ZnCu3Pd (space group C2/m, no. 12); r2SCAN; cell volume per atom: 13 Å^3/atom
Ti7NbN8 (space group Fm-3m); r2SCAN; cell volume per atom: 10 Å^3/atom